With LDA, we obtain for NiAs-type cobaltous sulfide a minimum optical phonon frequency ω_min at the Γ point (imaginary modes negative) of 93.97 1/cm.
With SevenNet-0 (machine-learned potential), we obtain for Hf3Mn2Pd (P4/mmm) a minimum optical phonon frequency ω_min at the Γ point (imaginary modes negative) of 46.62 1/cm.
Calculations on Cd1 Ge1 S4 Sn1 Zn1 (No. 6) with PBEsol yield a minimum optical phonon frequency ω_min at the Γ point (imaginary modes negative) of 48.59 1/cm.
Calculations on rhombohedral dibismuth tritelluride (No. 166) (-2.4% uniaxial strain parallel to [1-100]) with PET-OMat-S+D3(BJ) (machine-learned potential) yield a minimum optical phonon frequency ω_min at the Γ point (imaginary modes negative) of 36.70 1/cm.
With PET-MAD-S 1.6 (machine-learned potential), we obtain for Hg6 S2 Se5 Zn1 (No. 160) (under +1.12% shear between [0001] and [1-100]) a minimum optical phonon frequency ω_min at the Γ point (imaginary modes negative) of 13.79 1/cm.
With PET-OMAD-S (machine-learned potential), we obtain for Cu2 Ge1 Hg1 Se2 Te2 (No. 42) (+1.6% isotropic strain within the (010) plane) a minimum optical phonon frequency ω_min at the Γ point (imaginary modes negative) of 28.78 1/cm.
Calculations on Mg1 O6 Sn2 W1 (No. 146) with HSE06 (remark: doubtful) yield a minimum optical phonon frequency ω_min at the Γ point (imaginary modes negative) of 40.04 1/cm.
Calculations on NbMo4Si (Amm2) (+2% uniaxial strain along [001], other dimensions held) with PBEsol yield a minimum optical phonon frequency ω_min at the Γ point (imaginary modes negative) of 93.08 1/cm.
Calculations on Br2 H1 I1 Rb4 (No. 10) with r2SCAN yield a minimum optical phonon frequency ω_min at the Γ point (imaginary modes negative) of 22.00 1/cm, a mean high-frequency relative permittivity of 2.510 and an orientationally averaged refractive index in the long-wavelength limit of 1.584.
With PBEsol, we obtain for Cs1 F1 H2 Sr1 (No. 123) (1 GPa) a minimum optical phonon frequency ω_min at the Γ point (imaginary modes negative) of 40.88 1/cm, a mean high-frequency relative permittivity of 3.096, an orientationally averaged refractive index in the long-wavelength limit of 1.760 and a ne − no of -0.011.
With PBEsol, we obtain for B1 Ga3 P4 (No. 115) (+0.75% isotropic strain within the (001) plane) a minimum optical phonon frequency ω_min at the Γ point (imaginary modes negative) of 87.14 1/cm.
Calculations on VSe (vanadium(II) selenide) (No. 194) (-1.6% isotropic strain within the (0001) plane) with MACE-MPA-0 (machine-learned potential) (remark: not the ground state) yield a minimum optical phonon frequency ω_min at the Γ point (imaginary modes negative) of 160.0 1/cm.
Calculations on Nb3 Ta5 (No. 123) with PET-OMAD-S (machine-learned potential) yield a minimum optical phonon frequency ω_min at the Γ point (imaginary modes negative) of 32.01 1/cm.
With PBEsol, we obtain for Cu1 Ge1 In2 Sr1 (No. 107) a minimum optical phonon frequency ω_min at the Γ point (imaginary modes negative) of 76.94 1/cm.
With PBEsol, we obtain for Mn3 Nb2 Sc1 (No. 123) (4 GPa) a minimum optical phonon frequency ω_min at the Γ point (imaginary modes negative) of 86.27 1/cm.
With r2SCAN, we obtain for As4 B3 In1 (No. 160) (10 GPa) a minimum optical phonon frequency ω_min at the Γ point (imaginary modes negative) of 27.75 1/cm.
Calculations on Al6 O12 Sr4 Te1 (No. 217) with LC-ωPBE yield a minimum optical phonon frequency ω_min at the Γ point (imaginary modes negative) of 64.27 1/cm.
Calculations on CaLaAsS (R3m) with PET-OMAD-S (machine-learned potential) yield a minimum optical phonon frequency ω_min at the Γ point (imaginary modes negative) of 115.9 1/cm.
Calculations on Ge1 Hf1 O8 Si2 (No. 35) with PBEsol yield a minimum optical phonon frequency ω_min at the Γ point (imaginary modes negative) of 50.15 1/cm, a mean high-frequency relative permittivity of 4.231 and an orientationally averaged refractive index in the long-wavelength limit of 2.057.
With r2SCAN, we obtain for In3Al2AsSb4 (R3m) (on the lattice of In3Ga2AsSb4) a minimum optical phonon frequency ω_min at the Γ point (imaginary modes negative) of 29.33 1/cm.
Calculations on Be1 Se2 Te3 Zn4 (No. 8) (3 GPa) with PBEsol yield a minimum optical phonon frequency ω_min at the Γ point (imaginary modes negative) of 43.28 1/cm, a mean high-frequency relative permittivity of 8.174 and an orientationally averaged refractive index in the long-wavelength limit of 2.859.
Calculations on B2 Fe1 In1 O6 (No. 148) (-1% uniaxial strain parallel to [11-20]) with r2SCAN (remark: not the ground state) yield a minimum optical phonon frequency ω_min at the Γ point (imaginary modes negative) of 176.5 1/cm.
With r2SCAN, we obtain for As1 Bi1 Ga2 (No. 122) (lattice fixed to that of Al2AsBi) a minimum optical phonon frequency ω_min at the Γ point (imaginary modes negative) of 50.19 1/cm.
Calculations on As1 Sb2 Sc4 Te1 (No. 65) with r2SCAN yield a minimum optical phonon frequency ω_min at the Γ point (imaginary modes negative) of 77.72 1/cm.
Calculations on Ba1 O6 Pt2 Zn1 (No. 38) with r2SCAN yield a minimum optical phonon frequency ω_min at the Γ point (imaginary modes negative) of 83.06 1/cm, a mean high-frequency relative permittivity of 7.121 and an orientationally averaged refractive index in the long-wavelength limit of 2.668.
Calculations on S5 Se1 W2 Zr1 (No. 8) (4.5 GPa) with GFN1-xTB (tight binding) yield a minimum optical phonon frequency ω_min at the Γ point (imaginary modes negative) of 66.51 1/cm.
Calculations on half-Heusler ZrCoAs with PBEsol yield a minimum optical phonon frequency ω_min at the Γ point (imaginary modes negative) of 222.8 1/cm, a mean high-frequency relative permittivity of 18.01, a mean κ_lat (T = 300 K) of 21.48 W/(m K), a direction-averaged lattice contribution to the thermal conductivity at 300 K with every element isotopically pure of 22.11 W/(m K), an orientationally averaged refractive index in the long-wavelength limit of 4.244 and a ne − no of 0.000.
With r2SCAN, we obtain for Mg2 Pd1 Pt1 Si4 Sr2 (No. 21) (+1.5% isotropic strain within the (100) plane) a minimum optical phonon frequency ω_min at the Γ point (imaginary modes negative) of 73.63 1/cm.
With HSE06+D3(BJ), we obtain for Al3 Ga3 S3 Se2 Te1 (No. 157) (+2% isotropic strain within the (0001) plane) a minimum optical phonon frequency ω_min at the Γ point (imaginary modes negative) of 68.52 1/cm.
With PET-MAD-S 1.6 (machine-learned potential), we obtain for Ge1 N4 Si1 Zn2 (No. 82) a minimum optical phonon frequency ω_min at the Γ point (imaginary modes negative) of 181.4 1/cm.
With r2SCAN, we obtain for Be1 Cd1 O2 (No. 122) (3 GPa) a minimum optical phonon frequency ω_min at the Γ point (imaginary modes negative) of 125.3 1/cm, a mean κ_lat (T = 300 K) of 8.950 W/(m K), a lattice thermal conductivity perpendicular to the c axis at 300 K of 9.237 W/(m K), a phonon thermal conductivity along the c-axis at 300 K of 8.377 W/(m K) and a direction-averaged lattice contribution to the thermal conductivity at 300 K with every element isotopically pure of 9.169 W/(m K).
With r2SCAN+D3(BJ), we obtain for S (Cmcm) a minimum optical phonon frequency ω_min at the Γ point (imaginary modes negative) of 63.52 1/cm.